Simulation summary

(101) surface of α-cristobalite SiO$_2$ with a single-silanol density of 4.9 nm⁻², O atom (bonded to C and Al) of intact adsorbed Al(OMe)3, θ = 0.61 nm⁻² by r²SCAN+rVV10 -> O-C bond distance 1.40 Å, O-Al bond distance 1.69 Å, height along the surface normal, measured from the adsorbate-free slab's topmost heavy atom 2.8 Å
bare Mo(110) surface, O atom (bonded to C, and to 2 Mo of the surface) of intact adsorbed butanal, θ = 0.89 nm⁻² by r²SCAN+rVV10 -> O-C bond distance 1.42 Å, shortest O–Mo bond length to the surface 2.08 Å, longest O–Mo bond length to the surface 2.25 Å, height along the surface normal, measured from the adsorbate-free slab's topmost heavy atom 1.7 Å
surface-hydroxylated m-HfO$_2$($\bar{1}$11) (2.3 OH_t and 2.3 OH_br per nm²), O atom (bonded to C, and to Hf of the surface) of intact adsorbed tBuCOOH, θ = 0.76 nm⁻² by r²SCAN+rVV10 (remark: at best metastable, as a reacted form is lower) -> O-C bond distance 1.25 Å, adsorbate–surface O–Hf bond length 2.21 Å, height along the surface normal, measured from the adsorbate-free slab's topmost heavy atom 0.4 Å
bare Si(100) p(2×2) surface with tilted dimers, O atom (bonded to C, and to Si of the surface) of intact adsorbed HCOOH, θ = 0.85 nm⁻² by r²SCAN+rVV10 (remark: at best metastable, as a reacted form is lower) -> O-C bond distance 1.47 Å, adsorbate–surface O–Si bond length 1.68 Å, height along the surface normal, measured from the adsorbate-free slab's topmost heavy atom 1.3 Å
Ru(0001)-p(2×2)-O (θ = 1/4, hcp sites), O atom (bonded to C; one of 3 alike) of intact adsorbed W(CO)6, θ = 0.99 nm⁻² by r²SCAN+rVV10 (remark: at best metastable, as a reacted form is lower) -> O-C bond distance 1.14 Å, height along the surface normal, measured from the adsorbate-free slab's topmost heavy atom 3.3 Å
bare α-Al2O3(0001), O atom (bonded to C, and to Al of the surface) of intact adsorbed EtCOOH, coverage 0.73 per nm² by r²SCAN+rVV10 (remark: at best metastable, as a reacted form is lower) -> O-C bond distance 1.24 Å, adsorbate–surface O–Al bond length 1.87 Å, height along the surface normal, measured from the adsorbate-free slab's topmost heavy atom 2.2 Å